gas-phase ligand exchange between Ni(TMEDA)Cl2 and SiH(CH3)3 to give NiH(TMEDA)Cl and SiCl(CH3)3, tmeda: tetramethylethylenediamine
functional: ωB97X-D3(BJ)
triplet-path activation entropy from the free reactants (298 K, 1 bar): -191.9 J/(mol K)
ΔZPVE from separated reactants to the transition state on the triplet PES: 3.8 kJ mol⁻¹

gas-phase protolysis PtH2(MeCp)(CH3) + H2 → PtH3(MeCp) + CH4
functional: ωB97X-D3(BJ)
activation entropy at 298 K and 1 bar relative to the separated reactants on the singlet surface: -111.3 J/(mol K)
ZPE(TS) − ΣZPE(isolated reactants) for the singlet path: 6.2 kJ mol⁻¹

vapor-phase conversion of MoBr4 into MoH(CH3O)Br4 via CH3OH oxidative addition
functional: ωB97X-D3(BJ)
remark: spin-contaminated
activation entropy at 298 K and 1 bar relative to the separated reactants on the singlet surface: -163.5 J/(mol K)
ZPE(TS) − ΣZPE(isolated reactants) for the singlet path: -9.7 kJ mol⁻¹

MoF6 + CH3CH2OH → Mo(CH3CH2O)F5 + HF (gas-phase protonolysis)
functional: ωB97X-D3(BJ)
activation entropy at 298 K and 1 bar relative to the separated reactants on the singlet surface: -171.1 J/(mol K)
ZPE(TS) − ΣZPE(isolated reactants) for the singlet path: -0.2 kJ mol⁻¹